amorphous GaZnO_x (Ga/Zn = 1/1), O atom (bonded to 2 Ga and 1 Zn; 2.81 Å from the defect) at an O vacancy holding one H (charge -1; as H on metal; the missing O was bonded to 2 Ga and 1 Zn; nearest metals Ga at 1.7 Å, Ga at 2.0 Å, Zn at 2.2 Å, Ga at 3.6 Å and Ga at 3.6 Å)
functional: LAK on r2SCAN geometries
remark: such values missed their lab check; a learned potential made the glass; metals trap two of the electrons
¹⁷O NMR quadrupolar coupling parameter C_Q: 4.38 MHz

Nb-substituted 2H-MoS2 (P63/mmc, 3.12% of Mo replaced, N_Nb = 5.8×10²⁰ cm⁻³), periodically doped bulk layered solid, neutral dopants, cell held at the pristine r2SCAN+rVV10 size and shape, no spin-orbit interaction
functional: TASK on r2SCAN+rVV10 geometries
remark: not checked against measurements
number of free holes per dopant atom: 1